First-principles data

Compound, Case, Method, Result
gas-phase silylation Cu(Me-amd) + SiH4 → Cu(SiH3) + HMe-amd, "HMe-amd: N,N'-dimethylacetamidine, Me-amd: N,N'-dimethylacetamidinate", ωB97X-D3(BJ), "r(Cu–Si) for the bond formed in the first product 2.25 Å; Cu-Si Mayer BO (bond formed, product 1) 1.07; Cu Hirshfeld charge (first product) 0.23 e; newly formed H–N bond distance in product 2 1.00 Å; BO_Mayer(H–N) of the new bond in product 2 0.97"
the gas-phase silylation Cu(P(CH3)3)Cp + SiH4 → Cu(P(CH3)3)(SiH3) + CpH, -, ωB97X-D3(BJ), "r(Cu–Si) for the bond formed in the first product 2.30 Å; Cu-Si Mayer BO (bond formed, product 1) 0.96; Cu Hirshfeld charge (first product) 0.14 e; newly formed H–C bond distance in product 2 1.11 Å; BO_Mayer(H–C) of the new bond in product 2 0.92"
the gas-phase silylation Cu(hfac)(vtms) + SiH4 → Cu(SiH3)(vtms) + Hhfac, "Hhfac: hexafluoroacetylacetone (enol), hfac: hexafluoroacetylacetonate, vtms: vinyltrimethylsilane, SiC5H12", ωB97X-D3(BJ), "r(Cu–Si) for the bond formed in the first product 2.29 Å; Cu-Si Mayer BO (bond formed, product 1) 0.98; Cu Hirshfeld charge (first product) 0.26 e; newly formed H–O bond distance in product 2 0.99 Å; BO_Mayer(H–O) of the new bond in product 2 0.88"
gas-phase silylation Cu(acac)2 + Si2H6 → Cu(SiH3)(acac) + SiH3OC(CH3)(CHC(CH3)(O)), acac: acetylacetonate, ωB97X-D3(BJ), "r(Cu–Si) for the bond formed in the first product 2.30 Å; Cu-Si Mayer BO (bond formed, product 1) 0.93; Cu Hirshfeld charge (first product) 0.48 e"